DFT results

With r²SCAN, we obtain for Ti2Rh3Ir3 (space group Pm) a mean net atomic charge of Ti from Bader analysis of 1.60 e, a mean net atomic charge of Rh from Bader analysis of -0.38 e and a mean net atomic charge of Ir from Bader analysis of -0.68 e.
Calculations on Nb₅Sr₅O₁₇ (space group Pnnm, #58) with r²SCAN yield a mean net atomic charge of Sr from Bader analysis of 1.65 e, a mean net atomic charge of Nb from Bader analysis of 2.77 e and a mean net atomic charge of O from Bader analysis of -1.30 e.
With r²SCAN, we obtain for ScLi₃Br₄Cl₂ (space group C2, #5) a mean net atomic charge of Li from Bader analysis of 0.92 e, a mean net atomic charge of Sc from Bader analysis of 1.96 e, a mean net atomic charge of Br from Bader analysis of -0.77 e and a mean net atomic charge of Cl from Bader analysis of -0.82 e.
Calculations on SnSr₂S₄ (space group Pnma, #62) with r2SCAN+rVV10 yield a mean net atomic charge of Sr from Bader analysis of 1.57 e, a mean net atomic charge of Sn from Bader analysis of 1.61 e and a mean net atomic charge of S from Bader analysis of -1.19 e.